* hydroxylated (-111) face of monoclinic-phase HfO₂ bearing 2.3 terminal and 2.3 bridging OH groups per square nanometer, surface Hf atom (bonded to 6 O, and to F of the adsorbate; 1.8 Å below the adsorbate-free surface's top heavy atom; one of 2 alike) beside intact adsorbed TiF4, coverage = 0.76/nm2: r²SCAN on r²SCAN+rVV10 geometries Bader charge of Hf (ground state) 2.67 e, Bader charge of Hf (with the core hole, counting its charge) 2.82 e, range of the initial-state Hf 4f7/2 shifts over the like atoms (highest less lowest) 0.06 eV